Calculated properties

When Lu₅N₄ (R3̄m, rhombohedral) is calculated with r2SCAN+D3(BJ), the ΔHf is -1.89 eV/atom.